## Lu4RhCd [F-43m, No. 216]
r2SCAN results
net spin moment: 0.00 μ_B/atom